Computed values

the gas-phase dissociation Rh(acac)(CO) → Rh(CO) + acac, acac: acetylacetonato; ωB97M-V//ωB97X-D3(BJ) (remark: not checked against measurements); BDE(0 K): 3.32 eV
reaction GeHBr3(g) → GeBr3(g) + H(g); PBE0-D3(BJ)//ωB97X-D3(BJ) (remark: not checked against measurements); BDE(0 K): 2.99 eV
the gas-phase dissociation MoOS2 → MoS2 + O; PBE0-D3(BJ)//ωB97X-D3(BJ) (remark: not checked against measurements); BDE(0 K): 5.64 eV
the gas-phase dissociation InF(OH) → InF + OH; r2SCAN-D4//ωB97X-D3(BJ) (remark: not checked against measurements); BDE(0 K): 1.63 eV
the gas-phase dissociation BMeBr → BBr + CH3; r2SCAN-D4//ωB97X-D3(BJ) (remark: not checked against measurements); BDE(0 K): 3.05 eV
Zr(SiH3)4 → Zr(SiH3)3 + SiH3 (gas phase); ωB97M-V//ωB97X-D3(BJ) (remark: not checked against measurements); BDE(0 K): 2.29 eV
reaction NHF(g) → NF(g) + H(g); ωB97M-V//ωB97X-D3(BJ) (remark: not checked against measurements); BDE(0 K): 3.18 eV
gas-phase dissociation WO(OMe)2 → W(OMe)2 + O; ωB97M-V//ωB97X-D3(BJ) (remark: not checked against measurements; a ground state's spin is unsure); BDE(0 K): 7.22 eV
gas-phase dissociation Si(CH2Ph)F3 → SiF3 + CH2Ph; B2GP-PLYP-D3(BJ)//ωB97X-D3(BJ) (remark: not checked against measurements; spin-contaminated); BDE(0 K): 3.84 eV
gas-phase dissociation WF5(NHMe) → WF5 + NHMe; B2GP-PLYP-D3(BJ)//ωB97X-D3(BJ) (remark: not checked against measurements); BDE(0 K): 3.43 eV
gas-phase dissociation La(iPrCp)3 → La(iPrCp)2 + iPrCp; B2GP-PLYP-D3(BJ)//ωB97X-D3(BJ) (remark: not checked against measurements); BDE(0 K): 4.57 eV
gas-phase dissociation Mn(EtCp) → Mn + EtCp; ωB97M-V//ωB97X-D3(BJ) (remark: not checked against measurements; unsure, as CCSD(T) disagrees); BDE(0 K): 2.09 eV
the gas-phase dissociation MoO(OH) → Mo(OH) + O; PBE0-D3(BJ)//ωB97X-D3(BJ) (remark: not checked against measurements); BDE(0 K): 6.39 eV
AsH2(SiH3) → AsH2 + SiH3 (gas phase); r2SCAN-D4//ωB97X-D3(BJ) (remark: not checked against measurements); BDE(0 K): 2.62 eV
the gas-phase dissociation GaFCl2 → GaCl2 + F; r2SCAN-D4//ωB97X-D3(BJ) (remark: not checked against measurements); BDE(0 K): 5.10 eV
the gas-phase dissociation Mo(CO)4(NH3) → Mo(CO)4 + NH3; ωB97M-V//ωB97X-D3(BJ) (remark: not checked against measurements); BDE(0 K): 1.22 eV
reaction GeH(SiH3)(g) → Ge(SiH3)(g) + H(g); CCSD(T)//ωB97X-D3(BJ) (remark: not checked against measurements); BDE(0 K): 2.90 eV
gas-phase dissociation InMe(Me-amd) → In(Me-amd) + CH3, Me-amd: N,N'-dimethylacetamidinato; r2SCAN-D4//ωB97X-D3(BJ) (remark: not checked against measurements); BDE(0 K): 0.87 eV
RuH2(PF3)4 → RuH2(PF3)3 + PF3 (gas phase); ωB97M-V//ωB97X-D3(BJ) (remark: not checked against measurements); BDE(0 K): 1.88 eV
reaction IrBr4(g) → IrBr3(g) + Br(g); r2SCAN-D4//ωB97X-D3(BJ) (remark: not checked against measurements; a ground state's spin is unsure); BDE(0 K): 2.09 eV
reaction TiH3(g) → TiH2(g) + H(g); r2SCAN-D4//ωB97X-D3(BJ) (remark: not checked against measurements); BDE(0 K): 2.53 eV
reaction TaHCl4(g) → TaHCl3(g) + Cl(g); PBE0-D3(BJ)//ωB97X-D3(BJ) (remark: not checked against measurements); BDE(0 K): 4.00 eV
vapor-phase Mo(N2) splitting into one molybdenum atom and N2; CCSD(T)//ωB97X-D3(BJ) (remark: not checked against measurements); BDE(0 K): 0.00 eV
gas-phase dissociation PMe2(NCO) → PMe2 + NCO; CCSD(T)//ωB97X-D3(BJ) (remark: not checked against measurements); BDE(0 K): 3.89 eV
reaction FeBr(CO)2(g) → Fe(CO)2(g) + Br(g); r2SCAN-D4//ωB97X-D3(BJ) (remark: not checked against measurements; the double hybrid and the other functionals disagree; a ground state's spin is unsure); BDE(0 K): 3.84 eV
C2F5CH=CH2(g) dissociating to CF3CFCHCH2(g) and F(g), parent molecule: 3,3,4,4,4-pentafluoro-1-butene; r2SCAN-D4//ωB97X-D3(BJ) (remark: not checked against measurements); BDE(0 K): 4.16 eV
gas-phase dissociation TiF4(PMe3) → TiF4 + PMe3; r2SCAN-D4//ωB97X-D3(BJ) (remark: not checked against measurements); BDE(0 K): 0.70 eV
gas-phase dissociation Ru(CO)4(SMe2) → Ru(CO)3(SMe2) + CO; B2GP-PLYP-D3(BJ)//ωB97X-D3(BJ) (remark: not checked against measurements); BDE(0 K): 1.26 eV
vapor-phase Se(SiH3) splitting into one selenium atom and SiH3; CCSD(T)//ωB97X-D3(BJ) (remark: not checked against measurements); BDE(0 K): 3.08 eV
the gas-phase dissociation OsI4 → OsI3 + I; PBE0-D3(BJ)//ωB97X-D3(BJ) (remark: not checked against measurements); BDE(0 K): 2.25 eV
the gas-phase dissociation ZrF(NMe2)2 → ZrF(NMe2) + NMe2; ωB97M-V//ωB97X-D3(BJ) (remark: not checked against measurements; a ground state's spin is unsure); BDE(0 K): 4.07 eV
WF(OH) → WF + OH (gas phase); CCSD(T)//ωB97X-D3(BJ) (remark: not checked against measurements; a ground state's spin is unsure); BDE(0 K): 5.42 eV